compound  space group  case  method  remark  maximum zone-center phonon frequency (no LO-TO splitting) [1/cm]
Ca$_2$PdAu$_3$Ga$_2$ intermetallic  P3m1, no. 156  -  MACE-MPA-0 (machine-learned potential)  without LO-TO splitting  180
Co$_5$Pt$_4$ intermetallic  I4/mmm, no. 139  -  PET-OMat-S (machine-learned potential)  without LO-TO splitting  246
WMoAuAl$_5$ intermetallic  Pmm2, no. 25  -  PET-MAD-S 1.6 (machine-learned potential)  without LO-TO splitting  407
Mg$_2$SnSiN$_4$  I$\bar{4}$, no. 82  biaxial ε$_∥$ = -1.5%, (001) plane  DFT (r2SCAN)  without LO-TO splitting  795